DFT results

NbMoC2 [P-6m2] | PET-OMat-S (machine-learned potential) | energy relative to the P-62m order: -14.20 meV/atom